1. Ti$_{4}$CN$_{3}$ (Pm-3m), pressure: 5 GPa: BLYP atomic volume 10 Å3/atom
2. orthorhombic perovskite CdSnO$_{3}$: PBE+D3 atomic volume 13 Å3/atom